Simulation summary

amorphous carbon-doped silicon oxide (SiCOH) with a methyl/Si molar ratio of one third (represented by Si30C10O55H30), reaction Si-O + HCl → Si-Cl + H-O of one molecule with one Si-O bond, once the molecule has reacted with one 1.62 Å bond between the attacked Si (bonded to 4 O) and the leaving O (bonded to 2 Si, bond angle 122°), selected for its low transition state by r2SCAN+rVV10 (remark: the glass is a bond-switching model) → distance from the attacked Si to the leaving O 2.46 Å, distance from the attacked Si to the molecule's Cl 2.06 Å, distance from the molecule's Cl to the transferred H 2.43 Å, distance from the leaving O to the transferred H 0.96 Å